DFT results

Ag3VO4 (C2/c) / r²SCAN with spin–orbit coupling / valence-band spin splitting Δv 0.00 meV / valence-band spin-splitting constant 0.00 eV Å / conduction-band spin splitting 0.00 meV / k-linear conduction-band spin-splitting coefficient 0.00 eV Å
C₆H₁₈AsCl₂NSi₂ (P1̄, No. 2) / r²SCAN with spin–orbit coupling / valence-band spin splitting Δv 0.00 meV / valence-band spin-splitting constant 0.00 eV Å / conduction-band spin splitting 0.00 meV / k-linear conduction-band spin-splitting coefficient 0.00 eV Å
Na2CaThF8 (I-4m2) / r²SCAN with spin–orbit coupling / valence-band spin splitting Δv 0.00 meV / conduction-band spin splitting 15 meV
KO₂Sb (C2/c, No. 15) / r²SCAN with spin–orbit coupling / valence-band spin splitting Δv 0.00 meV / valence-band spin-splitting constant 0.00 eV Å / conduction-band spin splitting 0.00 meV / k-linear conduction-band spin-splitting coefficient 0.00 eV Å
barium cerium thorium nitride (Ba₃CeTh₂N₆) (C2/m, No. 12) / r²SCAN with spin–orbit coupling / valence-band spin splitting Δv 0.00 meV / valence-band spin-splitting constant 0.00 eV Å / conduction-band spin splitting 0.00 meV / k-linear conduction-band spin-splitting coefficient 0.00 eV Å
CaPtO3 (Cmcm) / r²SCAN with spin–orbit coupling / valence-band spin splitting Δv 0.00 meV / valence-band spin-splitting constant 0.00 eV Å / conduction-band spin splitting 0.00 meV / k-linear conduction-band spin-splitting coefficient 0.00 eV Å
cesium strontium bismuth antimonide (Cs₂Sr₂BiSb) (P4mm, No. 99) / r²SCAN with spin–orbit coupling / valence-band spin splitting Δv 0.00 meV / conduction-band spin splitting 0.00 meV / k-linear conduction-band spin-splitting coefficient 0.07 eV Å
S₄SiTlY (P2₁/m, No. 11) / r²SCAN with spin–orbit coupling / valence-band spin splitting Δv 0.00 meV / valence-band spin-splitting constant 0.00 eV Å / conduction-band spin splitting 0.00 meV / k-linear conduction-band spin-splitting coefficient 0.00 eV Å
La3BSe6 (Cmc21) / r²SCAN with spin–orbit coupling / valence-band spin splitting Δv 5 meV / valence-band spin-splitting constant 0.11 eV Å / conduction-band spin splitting 0.00 meV
strontium tin sulfide (SrSnS₃) (Pnma, No. 62) / r²SCAN with spin–orbit coupling / valence-band spin splitting Δv 0.00 meV / valence-band spin-splitting constant 0.00 eV Å / conduction-band spin splitting 0.00 meV / k-linear conduction-band spin-splitting coefficient 0.00 eV Å
thallium(III) fluoride (Pnma, No. 62) / r²SCAN with spin–orbit coupling / valence-band spin splitting Δv 0.00 meV / valence-band spin-splitting constant 0.00 eV Å / conduction-band spin splitting 0.00 meV / k-linear conduction-band spin-splitting coefficient 0.00 eV Å
P₂S₉Te₂ (Cc, No. 9) / r²SCAN with spin–orbit coupling / valence-band spin splitting Δv 0.00 meV / valence-band spin-splitting constant 0.07 eV Å / conduction-band spin splitting 20 meV / k-linear conduction-band spin-splitting coefficient 0.23 eV Å
rhodium disulfide (Pnma, No. 62) / r²SCAN with spin–orbit coupling / valence-band spin splitting Δv 0.00 meV / valence-band spin-splitting constant 0.00 eV Å / conduction-band spin splitting 0.00 meV / k-linear conduction-band spin-splitting coefficient 0.00 eV Å
nitrogen (P4₂/mnm, No. 136) / r²SCAN with spin–orbit coupling / valence-band spin splitting Δv 0.00 meV / valence-band spin-splitting constant 0.00 eV Å / conduction-band spin splitting 0.00 meV / k-linear conduction-band spin-splitting coefficient 0.00 eV Å
C₁₆H₁₁NO (P1̄, No. 2) / r²SCAN with spin–orbit coupling / valence-band spin splitting Δv 0.00 meV / valence-band spin-splitting constant 0.00 eV Å / conduction-band spin splitting 0.00 meV / k-linear conduction-band spin-splitting coefficient 0.00 eV Å
antimony selenide (P2₁/c, No. 14) / r²SCAN with spin–orbit coupling / valence-band spin splitting Δv 0.00 meV / valence-band spin-splitting constant 0.00 eV Å / conduction-band spin splitting 0.00 meV / k-linear conduction-band spin-splitting coefficient 0.00 eV Å
strontium aluminum niobium oxide (SrAlNbO₅) (C2/c, No. 15) / r²SCAN with spin–orbit coupling / valence-band spin splitting Δv 0.00 meV / valence-band spin-splitting constant 0.00 eV Å / conduction-band spin splitting 0.00 meV / k-linear conduction-band spin-splitting coefficient 0.00 eV Å
C₁₄H₁₈N₄O₃ (P1̄, No. 2) / r²SCAN with spin–orbit coupling / valence-band spin splitting Δv 0.00 meV / valence-band spin-splitting constant 0.00 eV Å / conduction-band spin splitting 0.00 meV / k-linear conduction-band spin-splitting coefficient 0.00 eV Å
CdF₈GeLi₂ (Cmmm, No. 65) / r²SCAN with spin–orbit coupling / valence-band spin splitting Δv 0.00 meV / valence-band spin-splitting constant 0.00 eV Å / conduction-band spin splitting 0.00 meV / k-linear conduction-band spin-splitting coefficient 0.00 eV Å
calcium bismuthide (P3̄m1, No. 164) / r²SCAN with spin–orbit coupling / valence-band spin splitting Δv 0.00 meV / valence-band spin-splitting constant 0.00 eV Å / conduction-band spin splitting 0.00 meV / k-linear conduction-band spin-splitting coefficient 0.00 eV Å
barium tin telluride (BaSn₃Te₄) (Cmmm, No. 65) / r²SCAN with spin–orbit coupling / valence-band spin splitting Δv 0.00 meV / valence-band spin-splitting constant 0.00 eV Å / ΔSO (conduction band) 0.42 eV / conduction-band spin splitting 0.00 meV / k-linear conduction-band spin-splitting coefficient 0.00 eV Å
calcium magnesium tin arsenide (CaMgSnAs₂) (Cmc2₁, No. 36) / r²SCAN with spin–orbit coupling / valence-band spin splitting Δv 5 meV / conduction-band spin splitting 24 meV
B₂BaSe₄ (Cccm, No. 66) / r²SCAN with spin–orbit coupling / valence-band spin splitting Δv 0.00 meV / valence-band spin-splitting constant 0.00 eV Å / conduction-band spin splitting 0.00 meV / k-linear conduction-band spin-splitting coefficient 0.00 eV Å
GeInS₃ (C2/m, No. 12) / r²SCAN with spin–orbit coupling / valence-band spin splitting Δv 0.00 meV / valence-band spin-splitting constant 0.00 eV Å / conduction-band spin splitting 0.00 meV / k-linear conduction-band spin-splitting coefficient 0.00 eV Å
Ca₄Cl₆O (P6₃mc, No. 186) / r²SCAN with spin–orbit coupling / valence-band spin splitting Δv 0.00 meV / conduction-band spin splitting 0.00 meV
C18H14Cl2PdS2 (P-1) / r²SCAN with spin–orbit coupling / valence-band spin splitting Δv 0.00 meV / valence-band spin-splitting constant 0.00 eV Å / conduction-band spin splitting 0.00 meV / k-linear conduction-band spin-splitting coefficient 0.00 eV Å
Ba3SnTeS4 (Cmcm) / r²SCAN with spin–orbit coupling / valence-band spin splitting Δv 0.00 meV / valence-band spin-splitting constant 0.00 eV Å / conduction-band spin splitting 0.00 meV / k-linear conduction-band spin-splitting coefficient 0.00 eV Å
GePdS₃ (Cmc2₁, No. 36) / r²SCAN with spin–orbit coupling / valence-band spin splitting Δv 0.00 meV / conduction-band spin splitting 42 meV
barium magnesium iron hydride (BaMg₂FeH₈) (P3̄m1, No. 164) / r²SCAN with spin–orbit coupling / valence-band spin splitting Δv 0.00 meV / valence-band spin-splitting constant 0.00 eV Å / conduction-band spin splitting 0.00 meV / k-linear conduction-band spin-splitting coefficient 0.00 eV Å
BrMg₂P (R3̄m, No. 166) / r²SCAN with spin–orbit coupling / valence-band spin splitting Δv 0.00 meV / valence-band spin-splitting constant 0.00 eV Å / conduction-band spin splitting 0.00 meV / k-linear conduction-band spin-splitting coefficient 0.00 eV Å
RbAg3Br4 (I-42m) / r²SCAN with spin–orbit coupling / valence-band spin splitting Δv 0.00 meV / valence-band spin-splitting constant 0.11 eV Å / conduction-band spin splitting 0.00 meV
ISY (Pmmn, No. 59) / r²SCAN with spin–orbit coupling / valence-band spin splitting Δv 0.00 meV / valence-band spin-splitting constant 0.00 eV Å / conduction-band spin splitting 0.00 meV / k-linear conduction-band spin-splitting coefficient 0.00 eV Å